Calculated properties

Crystal & Symmetry & Method & Theoretical offset of the absorption onset above the band gap [eV] & E_onset (direct absorption, α = 10/μm) [eV] & α_direct at λ = 589 nm [per μm] & Maximum theoretical PV efficiency for a 0.5-micrometer-thick absorber (direct absorption only) [%] \\
\hline
TlCrAsO6 & C2 & r2SCAN shifted to the HSE06 gap & 0.00 & 2.26 & 7.1 & 23.3 \\
Bi2RhCoTi2 & Pm, #6 & r2SCAN shifted to the HSE06 gap & 0.60 & 1.84 & 58 & 17.1 \\
Pa2Tl2Se5 & Cmce, #64 & r2SCAN+rVV10 shifted to the HSE06 gap & 0.00 & 1.62 & 7.2 & 32.5 \\
Ba3ThSe5S2 & Imm2 & r2SCAN+rVV10 shifted to the HSE06 gap & 0.26 & 3.71 & 0.00 & 7.4 \\